crystal  space group  system  theory  remark  result
VHf3Te8  R-3m  -  DFT-LDA  doubtful  magnetization M 0.11 μB/atom
TlAuSb  Pna2_1  neutral vacant Au site (VAu) (site 2 of 2), supercell of 24 atoms  rev-vdW-DF2  -  density of electronic states g(E) within roughly 0.4 eV on either side of the Fermi level 0.363 states/eV per atom